Rh(111) with adsorbed Si₂ was studied in rev-vdW-DF2 (remark: an adsorbate's atoms are at most weakly bonded to each other; some starts fell apart, so it may be short-lived), where its sum of net atomic Bader charges over the adsorbate equals 1.48 e, its adsorbate-induced work function change, one adsorbate per 1.01 nm² equals -0.18 eV and its ω_max of the adsorbate (harmonic) equals 322 cm^-1.